First-principles data

We ran GGA-PBEsol on the band of the S-H stretch of hydrogen-bonded SH2 bonded to Zn (the lower in wavenumber of 2 such; one mode per cell) at the reacting site after the step S-H* + MoO2Cl2 → S-MoO2Cl* + HCl on zinc-blende ZnS(110), with one H2S for each top Zn, a third of them split into SH and H (1.2 nm² cell) (remark: the product may have lower forms) and found that its harmonic wavenumber is 2097 cm-1.

When the gas-phase ion-pair formation e⁻ + Me2S → SMe⁺ (rearranged) + CH3⁻ + e⁻ (parent molecule: dimethyl sulfide) is calculated with r²SCAN-D4//ωB97X-D3(BJ) (remark: not checked against measurements), the thermochemical threshold energy at 0 K is 10.96 eV.

We ran r²SCAN molecular dynamics on the recoil ejection of Si(CH3)3 from the surface of amorphous SiO2 with 2.1 OSiMe3 and 2.1 OH groups per nm² (one run with Si(CH3)3 recoiling as a unit at an initial 11.59 eV along the outward normal, bound to the surface by 1 Si–O bond, its Si starting 2.09 Å below the uppermost atom, 1.45 nm² supercell at 0 K) (remark: a learned potential made the glass) and found that its rise of the Si(CH3)3 (at 104.8 fs) is 3.51 Å and its rise of the Si(CH3)3 (at 133.3 fs) is 4.02 Å.

We ran PW6B95-D3(BJ)//ωB97X-D3(BJ) on the gas-phase protolysis Ti(CH3O)I3 + CH3OH → Ti(CH3O)2I2 + HI (remark: the same calculation in ωB97M-V missed its lab check on transition metals' reaction enthalpies) and found that its reaction enthalpy at 298 K is -5.9 kJ/mol.

We ran r²SCAN on a Ga atom (bonded to 4 O and 1 H; to 5 O without the defect; 1.90 Å from the defect) at an O vacancy holding two H (charge +2; as one H on metal and a hydroxyl; the missing O was bonded to 2 Ga and 1 Zn; nearest metals Ga at 1.8 Å, Ga at 1.9 Å, Zn at 2.6 Å, Ga at 2.9 Å and Ga at 3.7 Å) in amorphous In-Ga-Zn oxide (In:Ga:Zn = 1:4:1) (remark: not checked against measurements; a learned potential made the glass; without the cell's charged background, about 0.2 eV higher per unit of positive charge; with the core hole its sign may differ) and found that its initial-state Ga 1s binding-energy shift (relative to its element's mean in the defect-free film) is 0.76 eV and its initial-state Ga 1s binding-energy shift (relative to the same atom without the defect) is 0.63 eV.

When non-polar orthorhombic (Pbcn) Hf0.75Zr0.25O2 with Ca on 3.12% of the cation sites and compensating vacancies on 1.56% of the O sites (stress-free, one quasi-random Hf23Zr8CaO63 cell) is calculated with r²SCAN+rVV10, the effective coordination number of Ca is 5.0, the mean bond length of Ca is 2.270 Å, the effective coordination number of Hf is 5.8, the mean bond length of Hf is 2.080 Å, the effective coordination number of Zr is 5.6 and the mean bond length of Zr is 2.084 Å.

When the ligand transfer O* + SOBr2 → O-SOBr* + Br*, which hands Br to a top Mo atom (originally bonded to 6 O) on α-MoO3 (010), clean surface (surface unit cell of 1.29 nm²) is calculated with transition-state theory on r²SCAN+rVV10 (remark: not checked against measurements; a higher saddle may lie on the way; a lower path may exist; the slab may be too thin), the log10 of the rate of crossing the barrier in s⁻¹ (from the gas at 1 Torr, per free site, 150 °C) is -15.5, the log10 of the rate of crossing the barrier in s⁻¹ (from the gas at 1 Torr, per free site, 250 °C) is -12.5, the log10 of the rate of crossing the barrier in s⁻¹ (from the gas at 1 Torr, per free site, 350 °C) is -10.5, the log10 of the rate constant of crossing the barrier in s⁻¹ (from the adsorbed state, 150 °C) is -7.3, the log10 of the rate constant of crossing the barrier in s⁻¹ (from the adsorbed state, 250 °C) is -3.6 and the log10 of the rate constant of crossing the barrier in s⁻¹ (from the adsorbed state, 350 °C) is -1.1.

When the gas-phase dissociation Co(CO)2(NO)(SMe2)⁺ → Co(CO)2(SMe2)⁺ + NO is calculated with ωB97M-V//ωB97X-D3(BJ) (remark: not checked against measurements; spin-contaminated), the dissociation energy at 0 K is 0.83 eV.

When InSb (F-43m) (shear plane (111), shear direction [-1-12], remaining stresses zero) is calculated with GGA-PBEsol (remark: the same calculation in r2SCAN missed its lab check), the ideal shear strength (first peak of the true stress) is 4.01 GPa.

We ran binary-encounter-Bethe (BEB) theory on G0W0 levels//ωB97X-D3(BJ) on gaseous TiCl2(NMe2) (name: dichloro(dimethylamido)titanium) (remark: not checked against measurements) and found that its total electron-impact ionization cross section at 10 eV is 0.137 Å², its total electron-impact ionization cross section at 12 eV is 0.620 Å², its total electron-impact ionization cross section at 15 eV is 2.97 Å², its total electron-impact ionization cross section at 20 eV is 7.30 Å², its total electron-impact ionization cross section at 30 eV is 13.2 Å² and its total electron-impact ionization cross section at 50 eV is 17.9 Å².

We ran BEEF-vdW on rev-vdW-DF2 geometries on an ordered monolayer of the phosphonic acid C12H27O3P (R-PO(OH)2 → RPO3H* + ½ H2, R = dodecyl) on unmodified titanium (0001) (4.49 molecules/nm², 1 per cell) (remark: not checked against measurements; r2SCAN+rVV10's magnetism here may be an artefact; without spin, though the layer may be magnetic) and found that its reaction energy per molecule (from the uncoated surface and the gas, negative if favourable) is -4.14 eV.

We ran ωB97X-D3(BJ) on gaseous NbCl4(OSiMe3)⁺ (doublet, cation of: tetrachloro(trimethylsiloxo)niobium) and found that its largest Cl-Nb-O angle is 106 degrees.